Calculated properties

We ran GFN1-xTB (tight binding) on zinc-blende BN (-3% isotropic strain within the (110) plane) and found that its hole conductivity effective mass (directional harmonic mean) is 0.755 m_e, its strain energy per atom is 35.36 meV/atom and its average in-plane stress (σxx + σyy)/2 (tensile > 0) is -33.72 GPa.